DFT results

Sr$_2$CdBiAs (strontium cadmium bismuth arsenide) (No. 36) / r2SCAN+rVV10 / hole effective mass along the a axis: 0.10 m_e / effective hole mass parallel to b: 0.44 m_e / hole effective mass along c: 0.75 m_e
NbOI$_2$Br (No. 5) / r2SCAN+rVV10 / effective hole mass parallel to b: 0.90 m_e / m$_h$ at 12° to the (001) plane normal: 3.1 m_e / hole mass 12° off the a-axis: 24 m_e
Rb$_2$VO$_8$P$_2$ (No. 19) / r2SCAN+U / effective hole mass parallel to b: 11 m_e
CsTl$_3$In$_2$Cl$_6$ (cesium thallium indium chloride) (No. 12) / r2SCAN+rVV10 / effective hole mass parallel to b: 0.71 m_e / hole eff. mass (10° from c): 1.1 m_e / hole effective mass at 10° from the normal to the bc plane: 3.4 m_e
NaLiSe (Pnma) / DFT (r2SCAN) / hole effective mass along the a axis: 0.63 m_e / hole effective mass along c: 1.9 m_e / effective hole mass parallel to b: 3.2 m_e
C$_{24}$H$_{22}$I$_6$S$_6$ (No. 2) / r2SCAN+rVV10 / hole effective mass along a direction 13° from [011]: 1.2 m_e / hole mass 22° off the a-axis: 4.6 m_e / hole effective mass along a direction 8° from [11$\bar{1}$]: 6.3 m_e
AgMnS$_2$O$_8$ (No. 12) / r2SCAN+U / hole effective mass along a direction 12° from [10$\bar{1}$]: 2.0 m_e / effective hole mass parallel to b: 5.2 m_e / hole effective mass along a direction 7° from [101]: 12 m_e
SrHgBr$_4$ (strontium mercury bromide) (No. 88) / r2SCAN+rVV10 / hole eff. mass (ab plane): 3.3 m_e / hole effective mass along c: 9.0 m_e
KHf2N3 (Cmcm) / DFT (r2SCAN) / hole effective mass along c: 0.80 m_e / effective hole mass parallel to b: 1.4 m_e / hole effective mass along the a axis: 1.7 m_e
LaPS4 (I41/acd) / r2SCAN+rVV10 / hole eff. mass (ab plane): 2.7 m_e / hole effective mass along c: 8.4 m_e
C$_{16}$H$_{19}$NO$_2$ (No. 4) / r2SCAN+rVV10 / effective hole mass parallel to b: 28 m_e
CuIrF$_6$ (copper iridium fluoride) (No. 2) / DFT (r2SCAN) / m$_h$ at 24° to the (001) plane normal: 3.0 m_e / hole effective mass at 9° from the normal to the bc plane: 5.2 m_e / m$_h$* (24° from b): 6.7 m_e
Al$_4$SnS$_7$ (aluminum tin sulfide) (No. 7) / DFT (r2SCAN) / hole mass 16° off the a-axis: 1.6 m_e / effective hole mass parallel to b: 2.2 m_e / m$_h$ at 16° to the (001) plane normal: 7.8 m_e
C$_{13}$H$_{19}$F$_2$NO$_5$ (No. 2) / r2SCAN+rVV10 / m$_h$ at 3° to the (001) plane normal: 13 m_e
ThGeI$_6$ (No. 162) / r2SCAN+rVV10 / hole eff. mass (ab plane): 2.6 m_e / hole effective mass along c: 0.50 m_e
KNaHg$_2$Br$_6$ (potassium sodium mercury bromide) (No. 148) / r2SCAN+rVV10 / hole eff. mass (ab plane): 1.7 m_e / hole effective mass along c: 10 m_e
K$_3$AgNp$_2$O$_9$ (potassium silver neptunium oxide) (No. 164) / DFT (r2SCAN) / hole eff. mass (ab plane): 6.2 m_e / hole effective mass along c: 3.3 m_e
H$_2$O (dihydrogen monoxide) (No. 20) / r2SCAN+rVV10 / hole effective mass along c: 2.5 m_e / effective hole mass parallel to b: 5.9 m_e / hole effective mass along the a axis: 10 m_e
AgCoS$_2$ (silver cobalt sulfide) (No. 194) / DFT (r2SCAN) / hole eff. mass (ab plane): 3.5 m_e / hole effective mass along c: 1.2 m_e
Ba$_2$Be$_2$O$_7$B$_2$ (No. 188) / DFT (r2SCAN) / hole eff. mass (ab plane): 13 m_e / hole effective mass along c: 26 m_e
Fr$_2$LiGa$_3$F$_{12}$ (francium lithium gallium fluoride) (No. 166) / DFT (r2SCAN) / hole eff. mass (ab plane): 13 m_e / hole effective mass along c: 8.7 m_e
K2NiAs2 (Cmcm) / r2SCAN+rVV10 / hole effective mass along c: 0.50 m_e
Rb$_4$Tb$_3$BiS$_8$ (rubidium terbium bismuth sulfide) (No. 166) / r2SCAN+rVV10 / hole eff. mass (ab plane): 1.1 m_e / hole effective mass along c: 9.0 m_e
MgSnF$_4$ (magnesium tin fluoride) (No. 2) / DFT (r2SCAN) / m$_h$* (9° from b): 0.80 m_e / hole mass 9° off the a-axis: 2.5 m_e / m$_h$ at 8° to the (001) plane normal: 11 m_e
C$_{20}$H$_{19}$ClN$_2$O (No. 1) / r2SCAN+rVV10 / hole effective mass along a direction 18° from [10$\bar{1}$]: 14 m_e / hole effective mass along a direction 16° from [101]: 17 m_e
NpTaO$_5$ (neptunium tantalum oxide) (No. 15) / DFT (r2SCAN) / hole effective mass along c: 13 m_e
K$_5$LaO$_4$ (potassium lanthanum oxide) (No. 71) / DFT (r2SCAN) / hole effective mass along c: 8.9 m_e / effective hole mass parallel to b: 12 m_e / hole effective mass along the a axis: 22 m_e
YMnO$_3$ (yttrium manganate) (No. 14) / r2SCAN+U / hole effective mass along c: 1.5 m_e / effective hole mass parallel to b: 3.6 m_e / m$_h$* normal to the bc plane: 7.8 m_e
Na2ScSbS4 (Imma) / DFT (r2SCAN) / hole effective mass along c: 0.35 m_e / hole effective mass along the a axis: 0.72 m_e / effective hole mass parallel to b: 1.1 m_e
mullite-type Mn$_2$NdO$_5$ / r2SCAN+U / hole effective mass along c: 4.8 m_e / hole effective mass along the a axis: 4.8 m_e
RbFrSeO$_3$ (No. 164) / DFT (r2SCAN) / hole eff. mass (ab plane): 11 m_e / hole effective mass along c: 1.4 m_e
CaBi$_2$O$_5$ (calcium bismuth oxide) (No. 61) / DFT (r2SCAN) / hole effective mass along the a axis: 4.3 m_e / hole effective mass along c: 13 m_e / effective hole mass parallel to b: 14 m_e